Calculated properties

We ran DFT-PBEsol on Ti$_2$CSn MAX phase (-2% uniaxial deformation along [0001]) (remark: doubtful: the result may have an error that comes from the set-up or the analysis) and found that its phonon contribution to the c-axis resistivity at room temperature is 24.00 micro-ohm cm.